Computed values

| Formula | Space group | System | Method | Remark | Result |
|---|---|---|---|---|---|
| orthorhombic GaTi4N2 | Cmcm, #63 | - | r2SCAN+SOC | - | D(E) averaged from about 0.4 eV below to about 0.4 eV above E_F 0.451 states/eV per atom |
| rhombohedral ordered Ta0.25Nb0.75W0.75Mo0.25 | R3m, #160 | Hf incorporated on the Ta sublattice (HfTa), sublattice concentration 1/4 | HSE | - | D(E) averaged from about 0.4 eV below to about 0.4 eV above E_F 0.667 states/eV per atom |
| rhombohedral AlCu4Pt3 | R3m, #160 | - | LDA | - | D(E) averaged from about 0.4 eV below to about 0.4 eV above E_F 0.554 states/eV per atom |
| cubic AlCo | P2_13, #198 | - | N12 | - | D(E) averaged from about 0.4 eV below to about 0.4 eV above E_F 0.879 states/eV per atom |
| Ba2Ca7 | P-31m | Hf substituting for Ca (next to 6 Ba and 6 Ca), 14.3% Hf | HSE | - | D(E) averaged from about 0.4 eV below to about 0.4 eV above E_F 1.124 states/eV per atom |
| monoclinic AgCuPt3Ti | Pm, #6 | - | r²SCAN | - | D(E) averaged from about 0.4 eV below to about 0.4 eV above E_F 0.409 states/eV per atom; ΔH_mix relative to TiPt3Ag2 (Cmmm) and TiPt3Cu2 (Cmmm) 21.11 meV/atom |
| Sr6AgIn | C2/m | neutral Ag vacancy, 32-atom cell | vdW-DF3-opt1 | - | D(E) averaged from about 0.4 eV below to about 0.4 eV above E_F 1.043 states/eV per atom |
| tetragonal GaPtIrMn | I-4m2, #119 | Al incorporated on the Ga sublattice (AlGa), sublattice concentration 1/8 | N12 | - | D(E) averaged from about 0.4 eV below to about 0.4 eV above E_F 0.368 states/eV per atom; cell spin magnetic moment 0.060 μB; maximum local spin moment 3.446 μB |
| tetragonal Al3Ir2Mn | P4/mmm, #123 | Pb incorporated on the Al sublattice (PbAl) (8-fold site), sublattice concentration 1/12 | GGA-PBEsol | doubtful: it relaxed to a cell whose proportions differ from the given one's by over 8% | D(E) averaged from about 0.4 eV below to about 0.4 eV above E_F 0.465 states/eV per atom; spin polarization around the Fermi energy -57.64 %; cell spin magnetic moment 5.27 μB; maximum local spin moment 1.401 μB |
| Ti13Mo13SiC25 | R3 | - | r²SCAN | - | D(E) averaged from about 0.4 eV below to about 0.4 eV above E_F 0.103 states/eV per atom |
| rhombohedral Pb2AsI | R3m, #160 | - | MGGAC | - | D(E) averaged from about 0.4 eV below to about 0.4 eV above E_F 0.061 states/eV per atom |
| hexagonal Cu2CaGe | P6_3/mmc, #194 | neutral B interstitial (B(i)), 32-atom supercell | r²SCAN | - | D(E) averaged from about 0.4 eV below to about 0.4 eV above E_F 0.319 states/eV per atom |
| cubic IrFeRuSi | F-43m, #216 | Au incorporated on the Ru sublattice (AuRu), Au doping level: 25% | GGA-PBEsol | - | D(E) averaged from about 0.4 eV below to about 0.4 eV above E_F 0.861 states/eV per atom; spin polarization around the Fermi energy -57.47 %; cell spin magnetic moment 14.72 μB; maximum local spin moment 2.897 μB |
| hexagonal Cu3SrGe2 | P6_3/mmc, #194 | - | HSE | - | D(E) averaged from about 0.4 eV below to about 0.4 eV above E_F 0.332 states/eV per atom |
| tetragonal Ga2AgNb | P4/mmm, #123 | Ge incorporated on the Ga sublattice (GeGa), sublattice concentration 1/16 | SOGGA | - | D(E) averaged from about 0.4 eV below to about 0.4 eV above E_F 0.377 states/eV per atom |
| cubic PdSc | Pm-3m, #221 | Ag incorporated on the Pd sublattice (AgPd), Ag doping level: 6.25% | r²SCAN | - | D(E) averaged from about 0.4 eV below to about 0.4 eV above E_F 0.646 states/eV per atom |
| Ta3Pd2 | I4/mmm | Au substituting for Pd, 25% Au | r²SCAN | - | D(E) averaged from about 0.4 eV below to about 0.4 eV above E_F 0.669 states/eV per atom |
| trigonal Ga2V8C3N3 | P-3m1, #164 | - | HSE | - | D(E) averaged from about 0.4 eV below to about 0.4 eV above E_F 0.407 states/eV per atom |
| tetragonal GaIr2LaGe | P4/nmm, #129 | neutral Ga-on-Ge antisite defect (GaGe), 30-atom supercell | r2SCAN+SOC | - | D(E) averaged from about 0.4 eV below to about 0.4 eV above E_F 0.525 states/eV per atom |
| tetragonal Ag2Ti3 | I4/mmm, #139 | neutral Ti-on-Ag antisite defect (TiAg), 25-atom supercell | r²SCAN | - | D(E) averaged from about 0.4 eV below to about 0.4 eV above E_F 1.123 states/eV per atom |
| tetragonal Ga4Au3IrLa2 | P-4m2, #115 | neutral Au vacancy defect (VAu) (5-fold site), 30-atom supercell | vdW-DF-cx | - | D(E) averaged from about 0.4 eV below to about 0.4 eV above E_F 0.616 states/eV per atom |
| monoclinic Al6Ag6La | C2/m, #12 | neutral Ag vacancy defect (VAg) (site 1 of 3), 26-atom supercell | HSE | - | D(E) averaged from about 0.4 eV below to about 0.4 eV above E_F 0.260 states/eV per atom |
| hexagonal V6HfP4 | P-6m2, #187 | neutral P vacancy defect (Va(P)) (6-fold site), 33-atom supercell | GGA-PBEsol | - | D(E) averaged from about 0.4 eV below to about 0.4 eV above E_F 0.852 states/eV per atom |
| hexagonal ordered V2In0.5Al0.5C | P-6m2, #187 | neutral In-on-Al antisite defect (In(Al)), 32-atom supercell | r²SCAN | - | D(E) averaged from about 0.4 eV below to about 0.4 eV above E_F 0.601 states/eV per atom |
| hexagonal SnTe2 | P6_3mc, #186 | Sb incorporated on the Te sublattice (SbTe) (site 1 of 2), sublattice concentration 1/16 | rVV10 | - | D(E) averaged from about 0.4 eV below to about 0.4 eV above E_F 0.616 states/eV per atom |
| tetragonal CuNb2Ti | P4mm, #99 | neutral Ti-on-Nb antisite defect (TiNb) (next to 4 Cu, 8 Nb and 2 Ti), 32-atom supercell | HSE | - | D(E) averaged from about 0.4 eV below to about 0.4 eV above E_F 0.778 states/eV per atom |
| Sc8CN3S3 | R-3m | neutral S vacancy, 30-atom cell | HSE | - | D(E) averaged from about 0.4 eV below to about 0.4 eV above E_F 0.316 states/eV per atom |
| rhombohedral Pt3Ti4 | R-3, #148 | neutral H interstitial (H(i)), 28-atom supercell | optB86b-vdW | - | D(E) averaged from about 0.4 eV below to about 0.4 eV above E_F 1.065 states/eV per atom |
| tetragonal Pt2CoZr | P4/mmm, #123 | - | r2SCAN+rVV10 | - | D(E) averaged from about 0.4 eV below to about 0.4 eV above E_F 0.388 states/eV per atom; spin polarization around the Fermi energy -57.80 %; maximum local spin moment 1.304 μB |
| monoclinic BeCu2GeSe3Te | Cm, #8 | - | r²SCAN | - | D(E) averaged from about 0.4 eV below to about 0.4 eV above E_F 0.150 states/eV per atom |
| B2 RuTi | - | Sn incorporated on the Ti sublattice (SnTi), sublattice concentration 1/16 | GGA-PBEsol | - | D(E) averaged from about 0.4 eV below to about 0.4 eV above E_F 0.269 states/eV per atom |
| orthorhombic PuSi | Pnma, #62 | Ge incorporated on the Si sublattice (GeSi), Ge doping level: 25% | LDA (VWN) | - | D(E) averaged from about 0.4 eV below to about 0.4 eV above E_F 2.920 states/eV per atom; spin polarization around the Fermi energy 80.94 %; cell spin magnetic moment 22.7 μB; maximum local spin moment 4.985 μB |